Computed values

- gaseous GeMe, name: methylgermanium: ωB97M-V without VV10//ωB97X-D3(BJ) dipole moment 0.69 D
- gaseous PtCl2(CO)2: PBE0-D3(BJ) dipole moment 4.72 D, HOMO energy -8.23 eV, computed HOMO-LUMO gap 5.35 eV, zero-point energy 52.3 kJ/mol, standard entropy at 298 K 390 J/(mol K)
- gaseous Ni(HCOO)Cp: ωB97X-D3(BJ) dipole moment 1.45 D
- gaseous ZrCp(NMe2)3: PBE0-D3(BJ) dipole moment 0.27 D, HOMO energy -5.50 eV, computed HOMO-LUMO gap 5.17 eV, zero-point energy 861.6 kJ/mol, standard entropy at 298 K 606 J/(mol K), harmonic wavenumber of the strongest infrared band 984 cm-1
- single gas-phase pair of neutral V and Br atoms, lowest-lying state found, taken as positive with the positive pole at Br: scalar-relativistic r2SCAN dipole moment (1.2 Å apart) -0.06 D, dipole moment (1.3 Å apart) -0.58 D, dipole moment (1.4 Å apart) -0.89 D, dipole moment (1.5 Å apart) -1.04 D, dipole moment (1.6 Å apart) -1.44 D, dipole moment (1.8 Å apart) -1.90 D
- gaseous SnCl3(NC4H8), name: trichloro(pyrrolidino)tin: ωB97M-V without VV10//ωB97X-D3(BJ) dipole moment 3.15 D
- gaseous GeCl2(NEtMe), name: dichloro(ethylmethylamido)germanium: ωB97M-V without VV10//ωB97X-D3(BJ) dipole moment 3.66 D
- an isolated pair of neutral Sc and Rb atoms, lowest electronic state found, positive if the Rb end is positive: scalar-relativistic r2SCAN dipole moment (0.6 Å apart) 2.68 D, dipole moment (0.7 Å apart) 1.96 D, dipole moment (0.8 Å apart) 0.79 D, dipole moment (0.9 Å apart) 0.99 D, dipole moment (1 Å apart) 0.56 D, dipole moment (1.1 Å apart) 0.32 D
- gaseous GeH2(PMe3), name: dihydrido(trimethylphosphine)germanium: ωB97M-V without VV10//ωB97X-D3(BJ) dipole moment 5.20 D
- gaseous B(OMe), name: methoxoboron: ωB97M-V without VV10//ωB97X-D3(BJ) dipole moment 3.97 D
- gaseous GeMe3(SMe), name: (methanethiolato)trimethylgermane: ωB97M-V without VV10//ωB97X-D3(BJ) dipole moment 1.86 D
- gaseous TiCpI3: PBE0-D3(BJ) dipole moment 4.17 D, HOMO energy -7.05 eV, computed HOMO-LUMO gap 3.91 eV, zero-point energy 230.8 kJ/mol, standard entropy at 298 K 446 J/(mol K), harmonic wavenumber of the strongest infrared band 849 cm-1
- single gas-phase pair of neutral O and Mo atoms, lowest-lying state found, taken as positive with the positive pole at Mo: scalar-relativistic r2SCAN dipole moment (1 Å apart) -2.75 D, dipole moment (1.1 Å apart) -1.90 D, dipole moment (1.2 Å apart) -0.96 D, dipole moment (1.3 Å apart) -0.24 D, dipole moment (1.4 Å apart) 0.55 D, dipole moment (1.5 Å apart) 1.33 D
- gaseous HfCp(OH)3, name: (cyclopentadienyl)trihydroxohafnium: ωB97M-V without VV10//ωB97X-D3(BJ) dipole moment 2.32 D
- gaseous ZrF(NMe2)3: PBE0-D3(BJ) dipole moment 2.04 D, HOMO energy -6.12 eV, computed HOMO-LUMO gap 5.78 eV, zero-point energy 644.7 kJ/mol, standard entropy at 298 K 553 J/(mol K), harmonic wavenumber of the strongest infrared band 2970 cm-1
- gaseous Sn(vinyl)2, name: divinyltin: ωB97M-V without VV10//ωB97X-D3(BJ) dipole moment 0.38 D
- gaseous Ir(C2H4)2I: ωB97X-D3(BJ) dipole moment 4.08 D
- gaseous PMe2(NiPr2): PBE0-D3(BJ) dipole moment 1.43 D, HOMO energy -6.06 eV, computed HOMO-LUMO gap 5.85 eV, zero-point energy 711.2 kJ/mol, standard entropy at 298 K 479 J/(mol K), harmonic wavenumber of the strongest infrared band 3122 cm-1
- gaseous Zn2(C10H24N3O)2(Et)2 (C10H24N3O has SMILES CN(C)CC([O-])(CN(C)C)CN(C)C), from the crystal with space group P-1, 1 formula unit per primitive cell: rev-vdW-DF2 dipole moment 0.00 D, lowest harmonic wavenumber 22 cm-1, mean Zn-O bond length 2.045 Å, mean Zn-C bond length 1.979 Å, mean Zn-N bond length 2.230 Å
- gaseous La(hfac)3, hfac: hexafluoroacetylacetonato: PBE0-D3(BJ) dipole moment 0.01 D, HOMO energy -8.27 eV, computed HOMO-LUMO gap 5.01 eV, zero-point energy 524.7 kJ/mol, standard entropy at 298 K 995 J/(mol K), harmonic wavenumber of the strongest infrared band 1698 cm-1
- single gas-phase pair of neutral C and Cs atoms, lowest-lying state found, taken as positive with the positive pole at Cs: scalar-relativistic r2SCAN dipole moment (0.45 Å apart) 2.81 D, dipole moment (0.5 Å apart) 3.17 D, dipole moment (0.6 Å apart) 0.36 D, dipole moment (0.7 Å apart) -2.02 D, dipole moment (0.8 Å apart) -1.06 D, dipole moment (0.9 Å apart) -0.68 D
- gaseous PH2(NMe2): PBE0-D3(BJ) dipole moment 1.39 D, HOMO energy -6.60 eV, computed HOMO-LUMO gap 6.32 eV, zero-point energy 263.2 kJ/mol, standard entropy at 298 K 321 J/(mol K), harmonic wavenumber of the strongest infrared band 2973 cm-1
- gaseous YCp2(NEtMe): PBE0-D3(BJ) dipole moment 0.64 D, HOMO energy -5.48 eV, computed HOMO-LUMO gap 4.28 eV, zero-point energy 727.9 kJ/mol, standard entropy at 298 K 535 J/(mol K), harmonic wavenumber of the strongest infrared band 792 cm-1
- gaseous MoO(OSi(OH)(OSiH3)2)F3: ωB97X-D3(BJ) dipole moment 3.17 D